Formula & Space group & Case & Theory & Formation energy from the elements [eV atom⁻¹] \\
\hline
monoclinic zinc titanium nitride & Cc, no. 9 & - & r²SCAN & -1.06 \\
cubic PtZnSi & F-43m, no. 216 & - & r²SCAN & -0.47 \\
GdNiO2 & C2/m & - & r²SCAN+U & -2.39 \\
triclinic (NO2)Zr6(SO4)5F15 & P1, no. 1 & - & r²SCAN & -2.56 \\
monoclinic BaGe2NbN5 & P21/c, no. 14 & - & r²SCAN & -0.70 \\
tetragonal Ti5Co2CuC5 & P4/mmm, no. 123 & - & r²SCAN & -0.66 \\
monoclinic rhodium monoarsenide & P21/c, no. 14 & spin polarisation off & r²SCAN+rVV10 & -0.50 \\
V9Os3Ir2B22 & P-6m2 & no spin & r²SCAN & -0.61 \\